Simulation summary

HSE06 predicts that HgZnSSe (P3m1) has a calculated energy gap of 1.1 eV.
PBEsol0 gives BiIn₂Ag₃O₆ (C2/m) a calculated energy gap of 3.6 eV.
HSE06 predicts that Al5PAs3Sb (Imm2) has a calculated energy gap of 1.8 eV.
PBEsol gives the (112̄0) Al₂GaIn₂As₅ surface (R3m) (film 4.1 angstroms in thickness) a calculated energy gap of 1.6 eV.